Within LAK on r²SCAN geometries, aluminum-doped ZnTe (F-43m) with a dopant concentration of 2.8×10²⁰ atoms/cm³ (1.56% of the zinc replaced) (neutral dopants in a periodic supercell, lattice constants fixed at the undoped r2SCAN+rVV10 values, without SOC) (remark: the same calculation in HSE06 missed its lab check; the sampled k-points may miss some valleys) is found to have a blue shift of the absorption edge of the undoped host at the same electron concentration in jellium of 0.432 eV, an optical mass of the pristine host at the same free-electron density with compensating jellium of 0.234 m_0 and a Drude plasma frequency of the pristine host with the same electron concentration and a uniform compensating background of 1.28 eV.